DFT-PBEsol predicts that tetragonal Tl2SeI4 (space group I4/mmm, #139) has an E_form of -0.5 eV per atom.
MACE-MPA-0 (machine-learned potential) predicts that monoclinic FeMn2CrTi2 (space group C2/m, #12) has an E_form of -0.3 eV per atom.
vdW-DF3-opt1 predicts that cubic Nb6TeSe (space group Pm-3, #200) has an E_form of -0.2 eV per atom.
MACE-MPA-0 (machine-learned potential) predicts that RbKIn2PbSn (space group Imm2) has an E_form of -0.2 eV per atom.
DFT (LDA) predicts that monoclinic Mg2Zn4Se4TeS (space group Cm, #8) (remark: doubtful: it includes the strain energy of another functional's geometry) has an E_form of -0.7 eV per atom.
DFT-HSE06 predicts that cubic PtPd3Si8 (space group Pm-3m, #221) has an E_form of -0.3 eV per atom.
r²SCAN+SOC gives rhombohedral Hg4MgS3Te2 (space group R3m, #160) (remark: doubtful: it includes the strain energy of another functional's geometry) an E_form of -0.4 eV per atom.
DFT (LDA) gives tetragonal ZnMgS2 (space group I41/amd, #141) an E_form of -1.2 eV per atom.
vdW-DF-cx gives hexagonal InPtSc (space group P-62m, #189) (remark: doubtful: it includes the strain energy of another functional's geometry) an E_form of -0.9 eV per atom.
DFT-HSE06 predicts that Mg3SSe2 (space group Immm) (remark: doubtful: it includes the strain energy of another functional's geometry) has an E_form of -1.5 eV per atom.
r²SCAN+rVV10 gives orthorhombic SrZnO2 (strontium zinc oxide) (space group Cmcm, #63) an E_form of -2.4 eV per atom.
r²SCAN+D3(BJ) predicts that trigonal Zn3MgSe2Te2 (space group P3m1, #156) has an E_form of -0.7 eV per atom.
DFT-r2SCAN gives rhombohedral YRbSeTe (space group R3m, #160) an E_form of -1.8 eV per atom.
DFT (LDA) gives monoclinic Sn2TeSe6 (space group C2/m, #12) an E_form of -0.2 eV per atom.
DFT-PBEsol predicts that TaNi6Sn (space group P4/mmm) has an E_form of -0.3 eV per atom.
DFT-HSE06 gives tetragonal Al3W (space group P4/mmm, #123) an E_form of 0.0 eV per atom.